CoCrN$_{2}$ (P6$_{3}$mc); PBEsol; DOS within ~0.2 eV of E$_{F}$: 0.636 states/eV per atom; G$_{Hill}$: 164.1 GPa; Young's modulus (Voigt–Reuss–Hill average): 422.2 GPa; elastic stiffness c11: 535.8 GPa; elastic stiffness c12: 191.8 GPa; elastic stiffness c13: 154.6 GPa
Pt$_{2}$IrCu$_{3}$ (P4/mmm); r²SCAN+D3(BJ); DOS within ~0.2 eV of E$_{F}$: 1.132 states/eV per atom